When a bilayer of BiTeI (Te-Bi-I from the bottom) on BiTeI (I-Bi-Te from the bottom) midway between AcB CbA and AcB AcB stacking (atomic planes listed from the bottom, A/B/C for anions and a/b/c for cations) is calculated with r²SCAN+rVV10 (remark: not checked against measurements), the energy relative to AcB CbA stacking is 15.13 meV per unit cell and the interlayer spacing between the facing atomic planes is 3.409 Å.
When a bilayer of SnSSe (S-Sn-Se from the bottom) on SnSSe (Se-Sn-S from the bottom) in AcB AcB stacking (atomic planes listed from the bottom, A/B/C for anions and a/b/c for cations) is calculated with r²SCAN+rVV10 (remark: not checked against measurements), the energy relative to AcB CbA stacking is -13.11 meV per unit cell, the interlayer spacing between the facing atomic planes is 2.977 Å, the interlayer shear mode of rigid layers is 18.8 cm-1 and the interlayer breathing mode of rigid layers is 28.2 cm-1.